Simulation summary

[HSE06-D3//r2SCAN+rVV10] acetic acid adsorbed on GaN(0001), with NH2 on three in four of the top Ga atoms and NH3 on the rest, coverage 0.95 per nm², reacted: split into C2H3O2 (unbound) and H (on N), 1 O-H bond opened (remark: not checked against measurements; the slab has an unscreened polarization field; other products may be lower): reactive chemisorption energy, gas-phase reference (negative = exothermic) = -0.78 eV
[rev-vdW-DF2//r2SCAN+rVV10] hydroxylated α-Al2O3(0001) with 5.1 terminal OH and 5.1 bridging OH per nm², with NH3 adsorbed, coverage 0.73 per nm², reacted: NH4 (with H from the surface, unbound) (remark: not checked against measurements; other products may be lower): reactive chemisorption energy, gas-phase reference (negative = exothermic) = -1.79 eV
[ωB97M-V//r2SCAN+rVV10] H2O + clean bixbyite Y2O3(111) system, coverage 0.52 per nm², reacted: split into OH (on Y) and H (on O), 1 O-H bond opened (remark: other products may be lower): reactive chemisorption energy, gas-phase reference (negative = exothermic) = -2.60 eV
[HSE06-D3//r2SCAN+rVV10] SiHCl3 on bare, buckled-dimer Si0.5Ge0.5(100) with p(2×2) periodicity, coverage 0.82 per nm², reacted: split into SiHCl2 (on Ge) and Cl (on Si), 1 Si-Cl bond opened (remark: the same calculation in r2SCAN+rVV10 missed its lab check; one random arrangement of the alloy; other products may be lower): reactive chemisorption energy, gas-phase reference (negative = exothermic) = -2.34 eV
[vdW-DF2] SiMe2Cl2 adsorbed on Ir(111), with a quarter layer of O in fcc hollows (2×2), coverage 0.98 per nm², reacted: split into SiC2H6Cl (on Ir and O) and Cl (on Ir), 1 Si-Cl bond opened (remark: not checked against measurements; other products may be lower): reactive chemisorption energy, gas-phase reference (negative = exothermic) = -1.16 eV
[rev-vdW-DF2] otherwise bare RuO2(110) surface with adsorbed acetylacetone enol, coverage 0.85 per nm², reacted: split into C5H7O2 (on Ru) and H (on O), 1 O-H bond opened (remark: the same calculation in r2SCAN+rVV10 missed its lab check; other products may be lower): reactive chemisorption energy, gas-phase reference (negative = exothermic) = -2.46 eV
[rev-vdW-DF2//r2SCAN+rVV10] HF adsorbed on bare rutile-phase GeO2(110), coverage 0.93 per nm², reacted: split into F (on Ge) and H (on O), 1 F-H bond opened (remark: not checked against measurements; depends on the slab's thickness): reactive chemisorption energy, gas-phase reference (negative = exothermic) = -1.61 eV
[rev-vdW-DF2//r2SCAN+rVV10] SiCl4 on clean GaP(110), coverage 0.80 per nm², reacted: split into SiCl3 (on P) and Cl (on Ga), 1 Si-Cl bond opened (remark: the same calculation in r2SCAN+rVV10 missed its lab check; other products may be lower): reactive chemisorption energy, gas-phase reference (negative = exothermic) = -1.30 eV
[r2SCAN+rVV10] trimethylsiloxy-functionalized α-cristobalite SiO2(101) (2.4 OSiMe3 and 2.4 OH per nm²) with adsorbed NH2, coverage 0.61 per nm², reacted: its N on 1 Si, CH3 came loose from the slab, and in the surface 1 Si-C bond opened (remark: not checked against measurements; one of several forms of this termination; other products may be lower): reactive chemisorption energy, gas-phase reference (negative = exothermic) = -0.93 eV
[rev-vdW-DF2//r2SCAN+rVV10] BCl3 on clean amorphous InGaZnO4, coverage 0.86 per nm², reacted: split into BCl2 (on O and Zn) and Cl (on Ga), 1 B-Cl bond opened (remark: not checked against measurements; one small patch, and a learned potential made the glass; other products may be lower): reactive chemisorption energy, gas-phase reference (negative = exothermic) = -2.85 eV
[HSE06-D3//r2SCAN+rVV10] H2S adsorbed on hydroxylated wurtzite ZnO(10-10), with 3.0 terminal OH, 3.0 bridging OH and 3.0 H2O per nm², coverage 0.75 per nm², reacted: split into SH (on Zn) and H (on O), 1 S-H bond opened (remark: not checked against measurements; other products may be lower): reactive chemisorption energy, gas-phase reference (negative = exothermic) = -0.73 eV
[vdW-DF2] HF adsorbed on bare TaC(100), coverage 0.78 per nm², reacted: split into F (on Ta) and H (on Ta), 1 F-H bond opened (remark: the same calculation in r2SCAN+rVV10 missed its lab check; other products may be lower): reactive chemisorption energy, gas-phase reference (negative = exothermic) = -2.00 eV
[RPBE] HCl adsorbed on bare RuAl(110), coverage 1.00 per nm², reacted: split into Cl (on Al and Ru) and H (on Ru), 1 Cl-H bond opened (remark: the same calculation in r2SCAN+rVV10 missed its lab check; other products may be lower): reactive chemisorption energy, gas-phase reference (negative = exothermic) = -1.56 eV
[rev-vdW-DF2//r2SCAN+rVV10] HCOOH adsorbed on bare rutile TiO2(110), coverage 0.87 per nm², reacted: split into CHO2 (on Ti) and H (on O), 1 O-H bond opened (remark: depends on the slab's thickness; other products may be lower): reactive chemisorption energy, gas-phase reference (negative = exothermic) = -1.89 eV
[r2SCAN+rVV10] clean Si-Co-Si trilayer-terminated CoSi2(111) with adsorbed HBr, coverage 0.91 per nm², reacted: split into Br (on Co and Si) and H (on Co), 1 Br-H bond opened (remark: not checked against measurements; other products may be lower): reactive chemisorption energy, gas-phase reference (negative = exothermic) = -2.00 eV
[vdW-DF2] SiH3(NMe2) adsorbed on W(110), with half a layer of O in threefold hollows (2×1), coverage 0.88 per nm², reacted: split into SiC2H8N (on O) and H (on W), 1 Si-H bond opened (remark: not checked against measurements; other products may be lower): reactive chemisorption energy, gas-phase reference (negative = exothermic) = -1.29 eV
[r2SCAN+rVV10] AlCl3/(2×1)-O/Mo(110) with half a monolayer of threefold-site O, coverage 0.89 per nm², reacted: split into AlCl2 (on O) and Cl (on Mo), 1 Al-Cl bond opened (remark: not checked against measurements; counts from the monomer, though the vapour can be largely dimers; other products may be lower): reactive chemisorption energy, gas-phase reference (negative = exothermic) = -2.97 eV
[ωB97M-V//r2SCAN+rVV10] AlMe3 adsorbed on bare Si(111), with adatoms and rest atoms (2×2), coverage 0.65 per nm², reacted: split into AlC2H6 (on Si) and CH3 (on Si), 1 Al-C bond opened (remark: the same calculation in r2SCAN+rVV10 missed its lab check; counts from the monomer, though the vapour can be largely dimers; other products may be lower): reactive chemisorption energy, gas-phase reference (negative = exothermic) = -2.41 eV
[vdW-DF2] HBr on the clean Ti-terminated TiN(111) surface, coverage 1.08 per nm², reacted: split into Br (on Ti) and H (on Ti), 1 Br-H bond opened (remark: the same calculation in r2SCAN+rVV10 missed its lab check; other products may be lower): reactive chemisorption energy, gas-phase reference (negative = exothermic) = -4.31 eV
[RPBE-D3//r2SCAN+rVV10] Ta(NMe2)5 adsorbed on hydroxylated monoclinic ZrO2(-111), with 4.5 bridging OH per nm², coverage 0.75 per nm², reacted: TaC10H31N5 (with H from the surface, on O) (remark: not checked against measurements; other products may be lower): reactive chemisorption energy, gas-phase reference (negative = exothermic) = -1.97 eV
[rev-vdW-DF2//r2SCAN+rVV10] SiMe3(NMe2) adsorbed on bare AlN(10-10), coverage 1.08 per nm², reacted: split into SiC4H12N (on Al and N) and CH3 (on Al), 1 Si-C bond opened (remark: not checked against measurements; other products may be lower): reactive chemisorption energy, gas-phase reference (negative = exothermic) = -3.43 eV
[r2SCAN+rVV10] InCl3 adsorbed on a bare TiSi2 (C54) (001) slab, coverage 0.64 per nm², reacted: split into In (on Si) and 3 × Cl (on Ti), 3 In-Cl bonds opened (remark: not checked against measurements; the thin slab distorts; counts from the monomer, though the vapour can be largely dimers; the surface is metastable, as it has a lower form; other products may be lower): reactive chemisorption energy, gas-phase reference (negative = exothermic) = -5.07 eV
[rev-vdW-DF2//r2SCAN+rVV10] HF adsorbate on chlorinated P2_1/c HfO2(-111), 2.3 terminal and 6.9 bridging Cl nm⁻², coverage 0.76 per nm², reacted: split into F (on Hf) and H (on Cl), 1 F-H bond opened (remark: not checked against measurements; other products may be lower): reactive chemisorption energy, gas-phase reference (negative = exothermic) = -0.75 eV
[RPBE-D3//r2SCAN+rVV10] NH2 adsorbed on Ge(100)-(2×1), with one Cl on each dimer atom, coverage 0.78 per nm², reacted: its N on 2 Ge, inserted into a surface bond, and in the surface 1 Ge-Ge bond opened (remark: not checked against measurements; electrons probably enter the slab's conduction band, so it's sensitive to the cell and method; other products may be lower): reactive chemisorption energy, gas-phase reference (negative = exothermic) = -1.87 eV
[r2SCAN+rVV10] SiCl4 on clean Cu(110), coverage 0.93 per nm², reacted: split into SiCl3 (on Cu) and Cl (on Cu), 1 Si-Cl bond opened (remark: this method missed its lab check; other products may be lower): reactive chemisorption energy, gas-phase reference (negative = exothermic) = -2.27 eV
[rev-vdW-DF2//r2SCAN+rVV10] W(CO)6 on a-Si3N4 with 4.3 NH2 and 4.3 NH per nm², coverage 0.86 per nm², reacted: 1 of its C on 1 N, 1 of its O on 1 Si, inserted into a surface bond, and in the surface 1 Si-N bond opened (remark: not checked against measurements; one small patch, and a learned potential made the glass; the surface is metastable, as it has a lower form; other products may be lower): reactive chemisorption energy, gas-phase reference (negative = exothermic) = -1.02 eV
[rev-vdW-DF2] SF4 adsorbed at the bare (100) face of cubic TaN, distorted, coverage 0.65 per nm², reacted: split into S (on Ta) and 4 × F (on Ta), 4 S-F bonds opened (remark: the same calculation in r2SCAN+rVV10 missed its lab check; the thin slab distorts; the surface is metastable, as it has a lower form): reactive chemisorption energy, gas-phase reference (negative = exothermic) = -12.38 eV
[r2SCAN+rVV10] AlEt3 adsorbed on hydroxylated rutile SnO2(110), with 4.7 terminal OH and 4.7 bridging OH per nm², coverage 0.78 per nm², reacted: split into AlC4H10 (on O) and C2H6O (with OH from the surface, unbound), 1 Al-C bond opened (remark: not checked against measurements; electrons probably enter the slab's conduction band, so it's sensitive to the cell and method; depends on the slab's thickness; counts from the monomer, though the vapour can be largely dimers; other products may be lower): reactive chemisorption energy, gas-phase reference (negative = exothermic) = -1.68 eV
[vdW-DF2] Cl2 on p(2×2)-O/Ru(0001), 0.25 ML O in hcp hollows, coverage 0.99 per nm², reacted: split into 2 × Cl (on Ru), 1 Cl-Cl bond opened (remark: not checked against measurements; other products may be lower): reactive chemisorption energy, gas-phase reference (negative = exothermic) = -3.46 eV
[r2SCAN+rVV10] HfI4 on unpassivated NiSi(010) in Pnma notation (short axis = b), coverage 0.89 per nm², reacted: split into HfI2 (on Ni and Si), I (on Ni) and I (on Si), 2 Hf-I bonds opened (remark: not checked against measurements; the thin slab distorts; the surface is metastable, as it has a lower form; other products may be lower): reactive chemisorption energy, gas-phase reference (negative = exothermic) = -3.32 eV
[rev-vdW-DF2//r2SCAN+rVV10] EtSH adsorbed on bare bixbyite In2O3(111), coverage 0.56 per nm², reacted: split into C2H5S (on In) and H (on O), 1 S-H bond opened (remark: not checked against measurements; other products may be lower): reactive chemisorption energy, gas-phase reference (negative = exothermic) = -2.16 eV
[vdW-DF2] O3 on clean Pt(111), coverage 0.94 per nm², reacted: split into O2 (on Pt) and O (on Pt), 1 O-O bond opened (remark: the same calculation in r2SCAN+rVV10 missed its lab check; other products may be lower): reactive chemisorption energy, gas-phase reference (negative = exothermic) = -3.45 eV